Computed values

1. reduced-density amorphous InGaZnO₄ (ρ = 5.53 g cm⁻³), Ga atom (bonded to 4 O; 2.26 Å from the defect) at interstitial H (charge -1; as a hydroxyl; nearest metals Ga at 2.3 Å, Zn at 2.4 Å, Zn at 2.7 Å, Ga at 2.8 Å and In at 2.9 Å): r2SCAN (remark: such values missed their lab check; a learned potential made the glass; metals trap two of the electrons, and in HSE06 such forms are almost never as stable as charge +1) quadrupole coupling C_Q of ⁷¹Ga 21.4 MHz, field-gradient asymmetry η 0.61